First-principles data

Formula; Space group; Functional; Span of the voltage stability range referenced to Na [V]
Na2HfS3; C2/c, no. 15; HSE06; 1.92